Simulation summary

1. Ti$_4$Al in Imma, (100) slab, d$_{slab}$ = 4.4 Å: r2SCAN+D3(BJ) surface energy σ 2.35 J/m^2
2. HgZn$_3$STe$_3$ in P3m1, (11$\bar{2}$0) slab, d$_{slab}$ = 6.4 Å: SevenNet-0 (machine-learned potential) surface energy σ 0.10 J/m^2
3. LiInRh$_4$O$_8$ in F$\bar{4}$3m: DD-r2SCANH computed maximum gap around the Fermi energy 2.293 eV, computed electronic gap between occupied and empty levels 2.293 eV
4. Ti$_4$Ag$_3$ in I4/mmm, (110) slab, d$_{slab}$ = 10.2 Å: r2SCAN+rVV10 surface energy σ 2.13 J/m^2
5. Zr$_2$Pd$_9$Zn in P4/mmm, point defect Ag$_{\mathrm{Pd}}$ (site 4 of 4), substituted fraction x = 1/36: DFT-r2SCAN near-Fermi-level density of states (DOS, window half-width ≈ 0.4 eV) 0.415 states/eV per atom
6. TiTaSb in I4/mmm, (001) slab, d$_{slab}$ = 21.4 Å: DFT-r2SCAN mean nearest-neighbour distance 2.832 Å, film thickness (nucleus to nucleus) 18.76 Å, min. internuclear distance 2.802 Å
7. Ti4CoBi2 in C2/c, neutral Ti vacancy, 28-atom cell: BEEF-vdW near-Fermi-level density of states (DOS, window half-width ≈ 0.4 eV) 1.051 states/eV per atom
8. V$_3$Al in P4/mmm, (110) slab, d$_{slab}$ = 8.6 Å: DFT-HSE06 computed band gap 0.00 eV [experiment: bulk V3Al (phase not stated): band gap = 0 eV (a metal, no gap)]
9. RuCo$_4$Cu$_9$ in P$\bar{6}$m2, point defect Rh$_{\mathrm{Co}}$ (site 1 of 2), 25% Rh doping: MVS near-Fermi-level density of states (DOS, window half-width ≈ 0.4 eV) 0.730 states/eV per atom, degree of spin polarisation around E$_F$ -39.61 %, total magnetic moment per cell 6.588 μB, highest spin magnetic moment among all atomic sites 1.932 μB
10. La$_2$YNi in Pnma, (001) slab, d$_{slab}$ = 9.4 Å: DFT (LDA) computed band gap 0.00 eV
11. Ba$_2$Rh in P$\bar{3}$m1: PET-MAD-S 1.6 (machine-learned potential) elastic stiffness constant C$_{44}$ 6.24 GPa, isotropic Poisson ratio (VRH) 0.249, longitudinal sound velocity v$_l$ (polycrystalline) 2.050 km s⁻¹, polycrystalline shear wave velocity 1.185 km s⁻¹, Debye temperature from elastic constants 114.0 K
12. Zr$_6$RuSi$_2$ in P$\bar{6}$2m: DFT (LDA) near-Fermi-level density of states (DOS, window half-width ≈ 0.4 eV) 0.949 states/eV per atom
13. HfTaS2Te2 in P3m1, Sb substituting for S (next to 3 Ta), 1 in 8: DFT (LDA) near-Fermi-level density of states (DOS, window half-width ≈ 0.4 eV) 0.415 states/eV per atom
14. TaNbC$_2$ in P$\bar{3}$m1, point defect Cl$_{\mathrm{C}}$ (next to 4 Nb and 1 Ta), substituted fraction x = 1/16: TPSS near-Fermi-level density of states (DOS, window half-width ≈ 0.4 eV) 0.385 states/eV per atom
15. Y$_2$Co$_3$Ge in R$\bar{3}$m, point defect Zr$_{\mathrm{Y}}$, substituted fraction x = 1/8: DFT-PBEsol near-Fermi-level density of states (DOS, window half-width ≈ 0.4 eV) 1.077 states/eV per atom
16. Fe$_5$Pt$_2$PdNi$_2$ in Pmmm, (110) slab, d$_{slab}$ = 6.4 Å: DFT-r2SCAN electron work function 4.88 eV
17. Ti$_6$CoCu$_5$ in Cmm2, (010) slab, d$_{slab}$ = 19.4 Å: r2SCAN+rVV10 electron work function 4.40 eV
18. Sc$_2$Au$_3$In in P$\bar{3}$m1, point defect Au$_{\mathrm{In}}^{0}$, supercell size: 36 atoms, reference: pure elements: r2SCAN+SOC (remark: doubtful: it includes the strain energy of another functional's geometry) defect formation energy 0.24 eV
19. LaAg$_3$In$_2$ in P6$_3$/mmc: PET-OMAD-S (machine-learned potential) formation energy -0.27 eV/atom
20. CaZnP in C2/m, (110) slab, d$_{slab}$ = 3.7 Å: HSEsol ionization potential 4.27 eV
21. Ti$_2$Co$_3$Ni in R$\bar{3}$m, point defect Hf$_{\mathrm{Ti}}$, substituted fraction x = 1/8: HSE12 (remark: doubtful: the cells may be in different spin or electronic states, so their differences needn't come from the stated change) near-Fermi-level density of states (DOS, window half-width ≈ 0.4 eV) 0.418 states/eV per atom
22. rhombohedral BaTiO3 in R3m, Lu substituting for Ti, 1 in 7: DFT-HSE06 computed electronic gap between occupied and empty levels 0.000 eV
23. SbH$_4$Br in P4/nmm: HSE06+D3 a 6.268 Å, length of lattice vector c 4.679 Å, volumetric mass density 3.716 g/cm3, mean nearest-neighbour distance 1.841 Å, average distance from Br to its 4 nearest neighbors 2.649 Å
24. VRhSb in F$\bar{4}$3m, (110) slab, d$_{slab}$ = 4.2 Å: DFT-r2SCAN (remark: doubtful) surface energy σ 1.30 J/m^2
25. RhBi4 in C2/m, neutral N interstitial, 30-atom cell: DFT-HSE06 near-Fermi-level density of states (DOS, window half-width ≈ 0.4 eV) 0.427 states/eV per atom
26. Zr4Co3NiSi4 in Pm: DFT-PBEsol near-Fermi-level density of states (DOS, window half-width ≈ 0.4 eV) 0.705 states/eV per atom, formation energy referenced to the Pnma phases of ZrCoSi and ZrNiSi 5.008 meV atom⁻¹
27. Ni$_6$SnSe$_2$ in I4mm: DFT-PBEsol volume 13.6 Å^3/atom
28. CaYPt$_4$In$_2$ in P$\bar{6}$m2: HSE12s near-Fermi-level density of states (DOS, window half-width ≈ 0.4 eV) 0.374 states/eV per atom
29. In$_5$Te$_2$SeS$_2$ in R$\bar{3}$m, (11$\bar{2}$0) slab, d$_{slab}$ = 4.1 Å: DFT-r2SCAN electron work function 4.91 eV
30. Hg$_5$S$_3$Se$_2$ in C2, (100) slab, d$_{slab}$ = 18.9 Å: HISS+SOC ionization potential 6.50 eV
31. Ru$_5$Pt$_4$ in I4/mmm, (110) slab, d$_{slab}$ = 11.5 Å: DFT-PBEsol computed band gap 0.00 eV
32. In$_6$P$_4$AsSb in P3m1: HSE12 computed electronic gap between occupied and empty levels 0.079 eV